Simulation summary

* gaseous NiCl2, 10 Pa in 100 Pa of N2: unimolecular rate theory on ωB97M(2)//PBE0-D3(BJ) (remark: the same calculation in ωB97M-V missed its lab check on main-group rates; the vapour is mostly oligomers, which may decompose faster; faster routes may be missing) log10 of the upper-bound overall rate of one-step unimolecular decomposition through the monomer in s⁻¹ at 100 °C -40.6, log10 of the upper-bound overall rate of one-step unimolecular decomposition through the monomer in s⁻¹ at 200 °C -28.6, log10 of the upper-bound overall rate of one-step unimolecular decomposition through the monomer in s⁻¹ at 300 °C -20.9, log10 of the upper-bound overall rate of one-step unimolecular decomposition through the monomer in s⁻¹ at 400 °C -16.0
* gaseous ScCl3, partial pressure 10 Pa in 100 Pa of N2: unimolecular rate theory on ωB97M(2)//PBE0-D3(BJ) (remark: the same calculation in ωB97M-V missed its lab check on main-group rates; the vapour is mostly oligomers, which may decompose faster; faster routes may be missing) log10 of the upper-bound overall rate of one-step unimolecular decomposition through the monomer in s⁻¹ at 100 °C -62.5, log10 of the upper-bound overall rate of one-step unimolecular decomposition through the monomer in s⁻¹ at 200 °C -45.2, log10 of the upper-bound overall rate of one-step unimolecular decomposition through the monomer in s⁻¹ at 300 °C -33.9, log10 of the upper-bound overall rate of one-step unimolecular decomposition through the monomer in s⁻¹ at 400 °C -26.1